Calculations on Pt8Ga3Ge [Pm] with DFT (r2SCAN) yield an electric field gradient Vzz at Ge of 5.24 ×10²¹ V/m², a Ge quadrupolar asymmetry parameter ηQ of 0.53, an unsigned quadrupole coupling constant (QCC) of Ge of 24.8 MHz and a highest Ge NQR frequency of 4.04 MHz.

With DFT (r2SCAN), we obtain for Li4ZrF8 [Pnma] an electric field gradient Vzz at Zr of -4.55 ×10²¹ V/m², a Zr quadrupolar asymmetry parameter ηQ of 0.55, an unsigned quadrupole coupling constant (QCC) of Zr of 19.4 MHz and a highest Zr NQR frequency of 5.52 MHz.

Calculations on Y2Zn3 [Fdd2] with DFT (r2SCAN) yield an electric field gradient Vzz at Y of 2.18 ×10²¹ V/m² and an Y quadrupolar asymmetry parameter ηQ of 0.75.

Calculations on CrMn2B6 [Immm] with DFT (r2SCAN) yield an electric field gradient Vzz at Cr of 1.53 ×10²¹ V/m², a Cr quadrupolar asymmetry parameter ηQ of 0.32, an unsigned quadrupole coupling constant (QCC) of Cr of 5.54 MHz, a highest Cr NQR frequency of 2.82 MHz, an electric field gradient Vzz at Mn of 6.98 ×10²¹ V/m² and a Mn quadrupolar asymmetry parameter ηQ of 0.94.